Calculated properties

Hf₃TiGe₇TcF₃₂ (Cm); optB88-vdW (remark: the magnetic order is undecided); magnetization M 0.11 μ_B/atom
Re₂Zn₄Te₃O₂₀ (P3̄); r2SCAN+rVV10; magnetization M 0.00 μ_B/atom
Tm2ZrNi2 (P-1); r²SCAN (remark: 4f moments left out); magnetization M 0.00 μ_B/atom
Ag2MnCrSe4 (R3m); r2SCAN+rVV10 (remark: the magnetic order is undecided); magnetization M 0.88 μ_B/atom
Pt2In3 (P-3m1); r²SCAN; magnetization M 0.00 μ_B/atom
Pd₅KGe₃ (Cmcm); r²SCAN; magnetization M 0.00 μ_B/atom
Zr₃O (P6₃/mmc); r²SCAN; magnetization M 0.00 μ_B/atom
Zn₂MgRb₂Si₂H₁₂ (R3̄m); r²SCAN; magnetization M 0.00 μ_B/atom
Pt₄Ni₇Te (P4/mmm); r²SCAN; magnetization M 0.41 μ_B/atom
Zn4GaAl5S12 (P3m1); HSE06; magnetization M 0.00 μ_B/atom
WPrN₃ (R3c); r²SCAN (remark: 4f moments left out); magnetization M 0.00 μ_B/atom
Si₃N₄ (R3); r²SCAN; magnetization M 0.00 μ_B/atom
VW2Mo2 (I4/mmm); r²SCAN; magnetization M 0.00 μ_B/atom
Al₈Zr₃C₈S₂ (P3̄m1); r²SCAN; magnetization M 0.00 μ_B/atom
LaCu3 (Cmcm); r²SCAN; magnetization M 0.00 μ_B/atom
ordered Cs₀.₅Li₀.₅Al₂SbTe₂ (I4̄m2); optB86b-vdW; magnetization M 0.00 μ_B/atom
MoO₃ (C2); r²SCAN; magnetization M 0.00 μ_B/atom
Be₁₂Zn₄PoSe₁₅ (Cm); r2SCANh; magnetization M 0.00 μ_B/atom
Zr2GeAsSeS (P-4m2); LDA; magnetization M 0.00 μ_B/atom
CsBaBi2Nb3O12 (R32); PBEsol; magnetization M 0.00 μ_B/atom
Cs8Zn11GeS16 (P1); r²SCAN; magnetization M 0.00 μ_B/atom
GaCuTeS (Cc); r2SCAN+rVV10; magnetization M 0.00 μ_B/atom
Sr3LaTa3O11(O2) (P1); r²SCAN; magnetization M 0.00 μ_B/atom
Si₃PH (P3m1); r2SCAN+rVV10; magnetization M 0.00 μ_B/atom
Al₂YC₂ (P6₃/mmc); r²SCAN; magnetization M 0.00 μ_B/atom
LaB₂C (Pbam); r²SCAN; magnetization M 0.00 μ_B/atom
BiGa₂Pd₆Mg₃ (I4/mmm); r²SCAN; magnetization M 0.00 μ_B/atom
Ba24Co7O36(CO4) (P-4m2); r2SCAN+U; magnetization M 0.07 μ_B/atom
Mo3Au2N2 (P63/mmc); r²SCAN; magnetization M 0.00 μ_B/atom
AuSr₁₂Tl₁₁Br₂₄Cl₁₂ (Imm2); r2SCAN+rVV10; magnetization M 0.00 μ_B/atom
Fe₆NbGe₆ (Immm); r²SCAN; magnetization M 0.00 μ_B/atom
TaHfLuO₆ (P2₁/c); HSE06; magnetization M 0.00 μ_B/atom